ωB97X-D3(BJ) run on gaseous RhF(CO)3, name: tricarbonylfluororhodium finished: max. bond angle C-Rh-F = 180 °